DFT results

Compound; Functional; Remark; Barrier to interstitial diffusion of B along [310] [eV]; Barrier to interstitial diffusion of B along [-130] [eV]
B diffusion along the Σ5 (001) twist grain boundary in bcc Mo; GGA-PBEsol; the same calculation in r2SCAN missed its lab check; 1.81; 1.81